Calculations on Al replacing Si in the Mo(110) / a-SiO₂ / Mo(110) stack with 1.8 O atoms per nm² in excess (interface 1, a-SiO₂ side, 3.2 Å from the electrode's surface plane, site bonded to 4 O, 8.9×10¹³ /cm²) with LAK (remark: one site in one model; includes a wider rearrangement of the stack; only its sign was checked against measurements) yield a shift in electron barrier height (positive if the EWF increases) of 0.25 eV.
Calculations on substitutional Br (BrC) in C in Fd3̄m (1E20 defects/cc, defect charge +1, free-carrier scattering off) with PBEsol (partly with r2SCAN force constants) + T-matrix and Boltzmann transport (remark: the same calculation in r2SCAN missed its lab check on dopants that give free carriers; from a small supercell, whose images affect the defect strongly; the force constants are rough) yield a decrease in the lattice contribution to the thermal conductivity at room temperature of 81 % and an increase in thermal resistivity at room temperature of 1.9 m K/kW.
With DFT-r2SCAN, we obtain for a Zn atom (bonded to 4 O; 3.37 Å from the defect) at interstitial H (charge +1; as a hydroxyl; nearest metals Zn at 2.4 Å, Zn at 2.6 Å, In at 2.7 Å, Ga at 3.0 Å and In at 3.0 Å) in InGaZnO₄ (amorphous, quench rate = 270 K/ps) (remark: such values missed their lab check; a learned potential made the glass; includes a lasting rearrangement of the glass) a C_Q (e²qQ/h) of ⁶⁷Zn of 25.3 MHz and an asymmetry parameter of the nuclear quadrupole interaction of 0.85.
Calculations on the reaction [C2H3O2]* + Mo(NtBu)2(NMe2)2 → NMe2* + [C2H3O2]Mo(NtBu)2(NMe2) (Mo(NtBu)2(NMe2)2 = bis(tert-butylimido)bis(dimethylamido)molybdenum) at a full inhibitor layer of acetic acid (bound by AcOH + OH* → C2H3O2* + H2O; 3.4 per nm²), less one molecule per cell, on amorphous SiO2 with 4.1 OH per nm² (1.45 nm² cell, gas at 10 Pa) with transition-state theory on optB88-vdW//r2SCAN+rVV10 (remark: not checked against measurements; an unconfirmed saddle; one patch of a glass that a learned potential made; the separated products may be too high; the slab has a lower form; with estimated vibrations) yield a log10 of the site-normalised net rate (s⁻¹) at 150 °C, parallel reactions not considered of -0.1, a log10 of the site-normalised net rate (s⁻¹) at 250 °C, parallel reactions not considered of -0.8 and a log10 of the site-normalised net rate (s⁻¹) at 350 °C, parallel reactions not considered of -1.2.
Calculations on a Hg atom occupying a Si lattice site (HgSi) in 4H-SiC (Si(h) site, total magnetization 2 μ_B (q = 0) and 1 μ_B (q = -1)) with HSE06 + one-dimensional multiphonon theory (remark: the carrier changes its orbital on the way; from an extrapolated curve; other routes probably dominate; such values missed their lab check badly, and real capture can be far faster) yield a σp(T = 300 K) for direct multiphonon capture of a hole at a defect of charge -1 of 1.6e-17 cm², a σp(T = 150 K) for direct multiphonon capture of a hole at a defect of charge -1 of 1.3e-17 cm², a σp(T = 450 K) for direct multiphonon capture of a hole at a defect of charge -1 of 2.9e-17 cm², a hole capture coefficient Cp at room temperature by direct multiphonon capture, initial charge state -1 of 1.5e-10 cm³/s and an activation energy of the hole capture cross section near 300 K for charge state -1 of 0.03 eV.
Calculations on the reaction SiHCl(g) → SiHCl* (addition to dangling bonds; the Si atom bridges the two sites) at the two atoms of one dimer (bare Si and bare Si) on Si(001)-(2×1):H surface, apart from the reacting sites (2.36 nm² simulation cell) with r2SCAN+rVV10 (remark: this method missed its lab check on barriers; no saddle was found; the barrier from the intact adsorbed state is unknown) yield a forward barrier from the beginning of the reaction path of 0.00 eV.
With r2SCAN-D4//ωB97X-D3(BJ), we obtain for the gas-phase dissociation n-C3F7OCF=CF2 → CF3CFCF2OCFCF2 + F (parent molecule: perfluoro(propyl vinyl ether)) (remark: not checked against measurements) a bond cleavage energy at 0 K of 4.82 eV.
Calculations on the reaction Si-N + NH3 → Si-NH2 + H-N of one molecule with one Si-N bond in hydrogenated amorphous silicon carbonitride (SiCN:H) with 39% H (modelled as Si36N22C28H54) (at one 1.77 Å bond picked for a low transition state, with the attacked Si bonded to 3 N and 1 C, and the leaving N to 3 Si at angles of 118° and 122° to the bond) with r2SCAN on r2SCAN+rVV10 geometries (remark: the same calculation in r2SCAN+rVV10 missed its lab check on reaction energies; the glass is a bond-switching model) yield a reaction energy ΔE referenced to the isolated molecule and the bare glass, negative if favorable of -0.28 eV.
Calculations on interstitial-site O at the 86° asymmetric boundary joining (8 9̄ 1 5) and (4 3̄ 1̄ 1̄5) grain surfaces in Ru (hcp) (143 sites prescreened with a machine-learned potential, this one at rank 3 from the most stable, 0.97 solute atoms per square nanometre) with r2SCAN + Landauer transport (remark: this method missed its lab check on pure metals' clean boundaries) yield a solute contribution to the specific grain boundary resistance of 0.017 fΩ m², an area-specific resistance of 0.831 fΩ m², a 1 − T̄ for electrons incident from the (8 9̄ 1 5) grain (T̄ = mean transmission probability) of 54.8 %, a 1 − T̄ for electrons incident from the (4 3̄ 1̄ 1̄5) grain (T̄ = mean transmission probability) of 60.6 % and an area-normalised Landauer conductance, G/A of 0.6943 ×10¹⁵ S/m².
Calculations on Be₁₇Ta₂ in R3̄m (at the r2SCAN equilibrium geometry) with LAK yield a G/A (ballistic) across (0001) of 0.501 ×10¹⁵ S/m², a G/A (ballistic) across (101̄0) of 0.465 ×10¹⁵ S/m², a G/A (ballistic) across (112̄0) of 0.462 ×10¹⁵ S/m² and a G/A (ballistic) across (101̄1) of 0.479 ×10¹⁵ S/m².
Calculations on chlorine interstitial (Cl_i) in amorphous In-Ga oxide with In:Ga = 1:2 (site optimized at q = -1 to chloride, Cl bound to Ga, In and In neighbors at 2.45, 2.50 and 2.67 Å respectively, εF at the CBM, Cl chemical potential from ½Cl₂) with DFT-r2SCAN (remark: a learned potential made the glass; not checked against measurements; one site in one model; includes a lasting rearrangement of the glass) yield a defect formation energy E^f[X^q] for q = -1 of -0.46 eV.
With PBE0-D3(BJ)//ωB97X-D3(BJ), we obtain for the polar dissociation of an isolated PO₂Cl molecule to POCl⁺ and O⁻ by electron impact (remark: not checked against measurements) a thermochemical threshold Eth(0 K) of 14.36 eV.